First-principles data

## orthorhombic NbPdAu7 [#44]
r2SCAN results
DOS within ~0.4 eV of EF: 0.695 states/eV per atom
NbPd8–NbAu8 mixing energy (I4/mmm endmembers as reference): -7.756 meV/atom

## In5N3As2 [R-3m], (11-20) surface, 6.9 Å film
r2SCAN results
⟨dNN⟩: 2.369 Å
z_max − z_min of the slab's atomic positions: 6.740 Å
shortest interatomic distance: 2.155 Å

## cubic LiRh4GaO8 [#216], neutral Rh_Ga defect, 56-site supercell
r2SCAN+rVV10 results
total spin moment ms of the cell: 2 μB
maximum site-projected spin moment: 1.641 μB

## hexagonal La3Ga [#194], Si_Ga defect, site fraction 1/6
HISS results
DOS within ~0.4 eV of EF: 0.777 states/eV per atom